Simulation summary

* WSeTe (#187), phosphorus substituting for selenium, substituted fraction x = 1/8: PBE (remark: doubtful: it includes the strain energy of another functional's geometry) ΔE_sub 0.93 eV
* Si2CGe(11-20) surface (#156), film thickness 8.7 Å: PET-MAD-S 1.6 (machine-learned potential) γ_surf 0.47 J/m^2
* Ge4P2BrCl, tellurium substituting for chlorine in a sheet, substituted fraction x = 1/4: PBEsol ΔE_sub 1.72 eV
* K3B2Ta2NbO12 (#38): r2SCAN calculated density 4.959 g cm⁻³, mean NN distance 1.841 Å, lattice parameter along the a axis 3.906 Å, lattice parameter b 15.28 Å, lattice parameter c 8.818 Å, average distance between Ta and its 6 nearest neighbours 1.978 Å
* In6Al4As8SbP (P1): PBEsol+D3(BJ) harmonic mean of the directional hole effective masses 0.092 mₑ
* fcc Ag: PBE (remark: doubtful) N(E) within ~0.4 eV of EF 0.274 states/eV per atom
* CoNiCu2Al6 (#156): EAM (force field) shear modulus (VRH average) 12.92 GPa, VRH Young's modulus 36.97 GPa, elastic stiffness coefficient c11 107.4 GPa, elastic stiffness coefficient c12 97.18 GPa, elastic stiffness coefficient c13 64.56 GPa, elastic stiffness coefficient c33 130.1 GPa
* B2 CoAl: MEAM (force field) atomic volume 11.7 Å³ per atom
* TlIn3S4 (#121): r2SCAN me* 0.56 mₑ
* AuZn(10-10) surface (#194), film thickness 10.2 Å: rev-vdW-DF2 (remark: doubtful: it includes the strain energy of another functional's geometry) γ_surf 0.79 J/m^2
* 3C-SiC: PBEsol calculated band gap 1.24 eV; vs measured: band gap = 2.3 eV (β, sphalerite, 298 K)
* CdHgSe2 (#115): PBE shear modulus (VRH average) 13.95 GPa, VRH Young's modulus 37.81 GPa, mixing enthalpy with respect to F-43m HgSe and F-43m CdSe 4.461 meV atom⁻¹, Hill-averaged Poisson ratio 0.355, vL (polycrystal) 3.106 km/s, transverse elastic wave velocity in the polycrystal 1.471 km/s
* Ti4Ni4GeSi3 (#6): LDA enthalpy of formation -0.86 eV atom⁻¹
* HfSTe, bismuth substituting for tellurium in a sheet, dopant: Bi, 14.3%: RPBE N(E) within ~0.4 eV of EF 0.294 states/eV per atom
* PtPdSi (#12), gold substituting for palladium, substituted fraction x = 1/8: PBE N(E) within ~0.4 eV of EF 0.321 states/eV per atom
* orthorhombic LiGaS2: PET-OMat-S (machine-learned potential) enthalpy of formation -1.04 eV atom⁻¹
* TiSn3O8 (#156): MACE-MPA-0 (machine-learned potential) atomic volume 28.7 Å³ per atom
* ScHf3 (P63/mmc), (0001) surface, 5.0 Å film: PET-OMAD-S (machine-learned potential) γ_surf 1.42 J/m^2
* NaBi, film with its surfaces parallel to the (110) planes, approx. thickness: 14 Å, orientation: {100} (parent cubic basis), substitution: Li for outermost Na: WC (remark: doubtful) N(E) within ~0.2 eV of EF 0.442 states/eV per atom
* MgCd3ZnTe5 (Cm): PBEsol calculated maximum gap around the Fermi energy 0.843 eV, calculated E_LUMO − E_HOMO 0.843 eV
* BiSbSTe2 (#12), atomically thin sheet, 1-layer-thick film: PBE+D3(BJ) cleaving energy 0.42 J/m^2
* HfWN2(10-10) surface (#164), film thickness 7.6 Å: PBEsol N(E) within ~0.2 eV of EF 0.286 states/eV per atom
* WMo2ReS8 (#25), neutral sulfur vacancy (next to 1 Mo and 2 W), 24-atom cell, chemical potentials of the pure elements: rev-vdW-DF2 E_form 3.31 eV
* Si2CN4(100) surface (#41), film thickness 13.8 Å: LDA ionization potential (IP) 6.84 eV